Simulation summary

Task: estimate the r²SCAN+rVV10 result for BaHgPaBr6 in P-31c, trigonal.
Answer: first-neighbor distance r(Pa–Br) 2.81 angstrom, first-neighbor distance r(Ba–Br) 3.23 angstrom and first-neighbor distance r(Hg–Br) 3.52 angstrom

Q: What does r²SCAN give for Y4RuAg in F-43m, cubic?
A: The 4d-projected electron count per Y site in the occupied bands is 2.0, the centre of gravity of the occupied Y 4d states with respect to the Fermi energy is -1.48 eV, the 4d-projected electron count per Ru site in the occupied bands is 7.6, the centre of gravity of the occupied Ru 4d states with respect to the Fermi energy is -2.00 eV, the 4d-projected electron count per Ag site in the occupied bands is 9.8 and the centre of gravity of the occupied Ag 4d states with respect to the Fermi energy is -4.87 eV.

Task: estimate the r²SCAN result for La2Sc2O in P4/mmm, tetragonal.
Answer: L* value 79, CIELAB a* 4, b* 1 and C*_ab 4

Task: estimate the r²SCAN result for Ba2Cu3O6 in P2/m.
Answer: maximum local spin magnetic moment μ_spin within a sphere 0.57 μ_B

Q: What does r²SCAN give for Li5Si2As4 in C2/m, monoclinic?
A: The absorption cross section per particle volume (C_abs/V) for a small sphere immersed in water, 400 to 700 nm is 3.9 μm²/μm³ and the absorption cross section per particle volume (C_abs/V) for a small sphere immersed in water, 700 to 1350 nm is 8.7 μm²/μm³.

Q: What does r²SCAN give for SrDy2O4 in Pnma?
A: The electron effective mass along b is 0.54 mₑ, the c-axis electron effective mass is 0.82 mₑ and the effective mass of electrons along the crystallographic a axis is 1.3 mₑ.

Q: What does HSE give for NpSnBr5 in P21/m, monoclinic?
A: The calculated energy gap is 2.85 eV.

Q: What does r²SCAN give for Y6Rh2In in Immm, orthorhombic?
A: The absorption cross section per particle volume (C_abs/V) for a small sphere immersed in water, 400 to 700 nm is 18 μm²/μm³ and the absorption cross section per particle volume (C_abs/V) for a small sphere immersed in water, 700 to 1350 nm is 5.1 μm²/μm³.

Task: estimate the r²SCAN result for V2RuB2 in Cmmm, orthorhombic.
Answer: bulk modulus B 293 GPa

Task: estimate the r²SCAN result for Pd8Si2As in C2/m, monoclinic.
Answer: stiffness coefficient c11 206 GPa, stiffness coefficient c12 141 GPa, stiffness coefficient c13 134 GPa, stiffness coefficient c22 239 GPa, stiffness coefficient c23 175 GPa and stiffness coefficient c33 206 GPa

Task: estimate the r²SCAN result for the 119Sn nuclear gamma resonance (NGR) spectrum of Ni5RhIn3Sn3 in Pmm2, orthorhombic.
Answer: mean IS (vs. CaSnO3 or SnO2) 1.91 mm/s

Q: What does r²SCAN+U give for SrV2F6 in P-31m, trigonal?
A: The first-neighbor distance r(V–F) is 2.09 angstrom and the first-neighbor distance r(Sr–F) is 2.43 angstrom.

Q: What does r²SCAN give for HfOsGe in P-62m?
A: The E_form is -0.64 eV atom⁻¹.

Q: What does r²SCAN give for the 119Sn nuclear gamma resonance (NGR) spectrum of Rh4Pd2Sn2B in I4/mmm, tetragonal?
A: The tin isomer shift referenced to SnO2 or CaSnO3 is 1.51 mm/s, the quadrupolar splitting for Sn is 0.27 mm/s, the electric field gradient V_zz at Sn is -3.25 ×10²¹ V/m² and the η of the EFG at Sn is 0.00.

Task: estimate the r²SCAN result for Y3Ir2In3 in P-62m, hexagonal.
Answer: first-neighbor distance r(Y–Ir) 2.92 angstrom and first-neighbor distance r(Ir–In) 2.95 angstrom

Task: estimate the r²SCAN+rVV10 result for C4H8O2S2 in P21/c, monoclinic.
Answer: 2p-projected electron count per C site in the occupied bands 3.2, centroid of the occupied C 2p PDOS (E_VBM = 0) -5.22 eV, 1s-projected electron count per H site in the occupied bands 0.7, centroid of the occupied H 1s PDOS (E_VBM = 0) -5.66 eV, 2p-projected electron count per O site in the occupied bands 4.9 and centroid of the occupied O 2p PDOS (E_VBM = 0) -2.66 eV

Task: estimate the r²SCAN+U shifted to the HSE06 gap result for MnP2O7 in P21, monoclinic.
Answer: direct absorption edge (α = 1 μm⁻¹) 3.33 eV, calculated onset energy in excess of the band gap E_g 0.07 eV, direct absorption edge (α = 10 μm⁻¹) 3.52 eV, direct contribution to the absorption coefficient at 589 nm 0.00 per μm and η_max of an ideal 0.5 μm thick solar cell (direct transitions only) 2.0 %

Task: estimate the r²SCAN result for Sr8Ga2Sn in C2/m.
Answer: average partial charge on strontium by Bader partitioning 1.07 e, average partial charge on gallium by Bader partitioning -2.86 e and average partial charge on tin by Bader partitioning -2.86 e

Q: What does r²SCAN+rVV10 give for Se2Br2 in P21/c, monoclinic?
A: The mean Se Bader volume is 28.6 Å^3 and the mean Br Bader volume is 34.4 Å^3.

Q: What does r²SCAN give for Zr5Al3N in P63/mcm?
A: The N NQCC (absolute value) is 0.717 MHz and the highest N NQR frequency is 0.538 MHz.

Q: What does r²SCAN+U give for Mg2CrF6 in P42/mnm, tetragonal?
A: The mean Mg Bader volume is 4.5 Å^3, the mean Cr Bader volume is 10.2 Å^3 and the mean F Bader volume is 13.9 Å^3.

Task: estimate the r²SCAN+rVV10 result for Y8GeSi3Te4 in R-3m.
Answer: interband contribution to ε_2 at 3 eV 8.8 and interband contribution to ε_2 at 5 eV 10

Task: estimate the r²SCAN result for CrB-type TaB.
Answer: stiffness coefficient c11 540 GPa, stiffness coefficient c12 159 GPa, stiffness coefficient c13 192 GPa, stiffness coefficient c22 593 GPa, stiffness coefficient c23 145 GPa and stiffness coefficient c33 584 GPa

Task: estimate the r²SCAN with spin–orbit coupling result for gamma-CsPbI3 in Pnma.
Answer: VB spin splitting 0.00 meV, linear spin-splitting coefficient for holes 0.00 eV Å, conduction-electron spin splitting 0.00 meV and spin-splitting parameter α of the conduction band 0.00 eV Å

Q: What does r²SCAN with spin–orbit coupling give for Ag2TiF6 in P-31m, trigonal?
A: The VB spin splitting is 0.00 meV, the linear spin-splitting coefficient for holes is 0.00 eV Å, the conduction-electron spin splitting is 0.00 meV and the spin-splitting parameter α of the conduction band is 0.00 eV Å.

Task: estimate the r²SCAN result for Ni2CuZn in I4/mmm, tetragonal.
Answer: Re(ε) at 633 nm -6.3 and ε_2 at 633 nm 18

Task: estimate the r²SCAN+U result for CuCoPu2O8 in Cmmm, orthorhombic.
Answer: electron density-of-states effective mass 9.0 mₑ, effective density of states in the conduction band at 300 K 6.8e+20 per cm³, energy offset of the next same-spin conduction band 0.00 eV, effective mass (holes) 3.7 mₑ, DOS effective mass m*_DOS (holes) 7.5 mₑ and valence band effective density of states N_v at 300 K 5.1e+20 per cm³

Q: What does r²SCAN give for MnRh5In4 in P4/mmm?
A: The absorption cross section per particle volume (C_abs/V) for a small sphere immersed in water, 400 to 700 nm is 19 μm²/μm³ and the absorption cross section per particle volume (C_abs/V) for a small sphere immersed in water, 700 to 1350 nm is 5.7 μm²/μm³.

Q: What does r²SCAN give for LaAg2Au2 in I4/mmm?
A: The resistivity × MFP, worst axis is 20.0 ×10⁻¹⁶ Ω m².

Q: What does HSE give for Ba5Sb2 in C2/c, monoclinic?
A: The calculated energy gap is 0.17 eV.

Task: estimate the r²SCAN result for Li2Mg3NpS6 in C2/m, monoclinic.
Answer: average partial charge on lithium by Bader partitioning 0.91 e, average partial charge on magnesium by Bader partitioning 1.71 e, average partial charge on neptunium by Bader partitioning 2.05 e and average partial charge on sulfur by Bader partitioning -1.50 e

Task: estimate the r²SCAN result for Ba2AgGa in P21/m, monoclinic.
Answer: bulk modulus B 25 GPa